{"compound": "reaction Al(CH3CH(CH2)CH3)2(Me-amd)* → Al(CH3CH(CH2)CH3)(Me-amd)* + CH3CH(CH2)CH3* on Al-terminated NiAl(100)", "system": "Me-amd: N,N'-dimethylacetamidinate", "method": "rev-vdW-DF2", "remark": "the saddle is mainly another motion than the bond's breaking", "TS Al···C distance (bond cleavage) [Å]": 2.20, "TS imaginary mode frequency with a frozen slab (absolute value) [cm-1]": 57, "zero-point energy contribution to the forward activation barrier [eV]": -0.02}